compound	space group	case	theory	remark	result
Li2GeF6	R3	-	PBEsol	-	CBM effective mass 0.89 m₀
AgSO4	I-4	-	AM05	-	lowest Γ-point phonon frequency excluding acoustic modes (imaginary reported as negative) -26.18 cm⁻¹
Zn2SnSiO6	R3	-	HSE06	-	volume 9.8 Å³/atom
orthorhombic TaMn2AlB4	Pmmm, No. 47	-	r²SCAN	-	B0 207 GPa
Pt16BiSb	C2/m	-	PET-OMat-S (machine-learned potential)	-	formation enthalpy -0.05 eV/atom
orthorhombic In3Al2P3Sb2	Imm2, No. 44	-	PET-OMat-S (machine-learned potential)	without LO-TO splitting	ω_max(Γ) 370 cm⁻¹
orthorhombic As2Sb2Se3Te3	Imm2, No. 44	-	PBEsol	-	volume 25.8 Å³/atom
Cs3KRb2O6	Imm2	-1.2% biaxial strain in the (001) plane	PBEsol	-	CBM effective mass 0.60 m₀